{"compound": "monoclinic HfZrN2(010)", "space_group": "C2/m", "system": "6.4 Å thick film", "method": "PET-OMAD-S (machine-learned potential)", "γ_surf [J/m^2]": 2.8}
{"compound": "Ti3VO8", "space_group": "C2/m", "method": "SevenNet-l3i5 (machine-learned potential)", "B0 [GPa]": 217}